Simulation summary

WC predicts that a sheet of Ge₄H (bromine replacing the outermost hydrogen) has a calculated bandgap energy of 0.17 eV.
r²SCAN+D3(BJ) predicts that a sheet of WSSe (space group Cm) (1 layer) has a conduction band minimum below the vacuum level of 3.70 eV.
PET-OMat-S (machine-learned potential) predicts that Fe2Ni (space group C2/m) has a cell volume per atom of 11.4 Å³/atom.
PBEsol gives the (100) surface of PtGeSe (space group Pca2₁) (t_film = 12.0 Å) a work function Φ of 4.88 eV.
HSE06 predicts that Na6SbBi (space group P-6m2) has a calculated bandgap energy of 0.57 eV.
r2SCAN gives V_N[0] (site 1 of 2) in Sc₄AlInN₆ (space group C2/m) (supercell of 48 atoms) a mean radial shift ⟨Δr⟩ of the defect's first neighbours (negative if inward) of 0.069 Å and a maximum host-atom displacement of 0.245 Å.
PBE+D3(BJ) gives a sheet of Hf₂ZrS₅Se (space group Cm) (1L nanosheet) a conduction band minimum below the vacuum level of 5.15 eV.
PBE+D4 gives Bi₄SSe₃Te₂ (space group C2/m) a lowest zone-center optical phonon frequency (negative if imaginary) of 43.10 1/cm.
LDA gives a sheet of CrTaTe4 (space group Pmn21) (1 layer) a net magnetic moment μ of 0.45 μB/atom.
PBE gives the (0001) surface of β-trigermanium tetranitride (t_film = 6.2 Å) a conduction band minimum below the vacuum level of 5.12 eV.
PBE gives V_W[0] (site 2 of 3) in ordered W₀.₇₅Mo₀.₂₅O₃ (space group P4) (supercell size: 32 atoms, reference: pure elements) a formation energy of 17.82 eV.
vdW-DF-C09 gives BaSrZrTiO₆ (space group Pmm2) a formation energy of -3.61 eV atom⁻¹.
PBEsol predicts that the (112̄0) surface of CoFe (space group P6̄m2) (t_film = 4.8 Å) (remark: doubtful) has a highest spin magnetic moment among all atomic sites of 2.884 μB.
LDA gives CsCd₄As₃ (space group R3̄m) (remark: doubtful: it includes the strain energy of another functional's geometry) a formation energy of -0.20 eV atom⁻¹.
PBE predicts that V_Sb[0] (next to 3 Ga and 1 In) in In₂GaSb₃ (space group P3m1) (supercell size: 24 atoms, reference: pure elements) (remark: doubtful: it includes the strain energy of another functional's geometry) has a formation energy of 1.97 eV.
HSE06 gives the (001) surface of Mg₂ZnO₃ (space group Immm) (t_film = 4.5 Å) a calculated bandgap energy of 1.73 eV.
PBE gives Ti₂Ni₂GeSi (space group Pmn2₁) a cell volume per atom of 13.6 Å³/atom.
LDA predicts that In_Pt (next to 3 Se and 3 Te) in a sheet of Pt₂SSe₂Te (1-in-8 replacement) (remark: doubtful) has a work function Φ of 5.46 eV.
PBEsol predicts that the (100) surface of NiAl₅ (space group C2/m) (t_film = 6.7 Å) has a surface energy σ of 0.98 J/m².
PBE+D3(BJ) predicts that a sheet of diarsenic triselenide (space group C2/m) (layer count 2) has a conduction band minimum below the vacuum level of 4.41 eV.
PET-OMat-S (machine-learned potential) gives In₂GaAl₃As₆ (space group Cm) a formation energy of -0.35 eV atom⁻¹.
r2SCAN predicts that the (110) surface of alpha-ThSi2-type strontium disilicide (t_film = 7.8 Å) has a work function Φ of 3.33 eV.
PBEsol predicts that Mo3MnAl2 (space group P4mm) has a formation energy of -0.15 eV atom⁻¹.
PBEsol predicts that the (101̄0) surface of Mn₃Ir (space group P6₃/mmc) (t_film = 13.3 Å) (remark: doubtful) has a work function Φ of 4.94 eV.